Q: What does DFT (LDA) give for beta-ZrSi (space group Cmcm)?
A: The electronic density of states near the Fermi level (within about 0.4 eV) is 0.345 states/eV per atom.

Q: What does DFT-PBEsol give for HfTiCr6C4N4 (space group P-1) (remark: doubtful: it relaxed to a cell whose proportions differ from the given one's by over 8%)?
A: The electronic density of states near the Fermi level (within about 0.4 eV) is 0.494 states/eV per atom and the E$_{mix}$ (ref. HfCr$_3$C$_2$N$_2$ and TiCr$_3$C$_2$N$_2$, both C2/m) is 6.281 meV per atom.